Calculated properties

HfRh2Sc2 [P-3m1, no. 164] was studied in PBEsol, where its single-crystal elastic constant C33 equals 146.7 GPa, its single-crystal elastic constant C44 equals 58.36 GPa, its VRH Poisson's ratio equals 0.340, its longitudinal wave velocity of the polycrystalline aggregate equals 4.715 km s⁻¹, its polycrystalline shear wave velocity equals 2.324 km s⁻¹ and its Debye temperature from elastic constants equals 290.0 K.

Li6OTe2 [Fm-3m, no. 225] was studied in HSE06, where its theoretical lowest direct bandgap equals 2.183 eV.

Within PET-OMAD-S (machine-learned potential), Al4CuMo3 [P4/mmm, no. 123] (remark: without LO-TO splitting) is found to have an ω_max(Γ) of 370 cm^-1.

Ba2GeO4 [Ama2] was studied in vdW-DF-cx, where its theoretical lowest direct bandgap equals 3.497 eV.

Mg6O3SSe2 [P1, no. 1] was studied in PBEsol, where its cell volume per atom equals 17.2 Å3/atom.

Within LDA, Ba2O6TeZn [Fm-3m, no. 225] is found to have a cell volume per atom of 12.9 Å3/atom.

L10-ordered IrMn (+2.25% axial strain in the [001] direction) was studied in vdW-DF-C09, where its net magnetization equals 0.00 μB/atom.

Within r2SCAN, InLuN4Sc2 [Pmmm, no. 47] is found to have a minimum optical phonon frequency ω_min at the Γ point (imaginary modes negative) of 112.5 cm^-1, an average lattice thermal conductivity at 300 K of 12.18 W/m·K and a directionally averaged lattice thermal conductivity at 300 K without isotope scattering of 12.19 W/m·K.